Computed values

compound, method, remark, E_segr vs the same defect in bulk NiAl (<0 = bound) [eV]
diffusion of self-interstitial Ni in the plane of the Σ3 (112)/[1-10] symmetric tilt GB in NiAl (CsCl prototype), RPBE, not checked against measurements, -1.06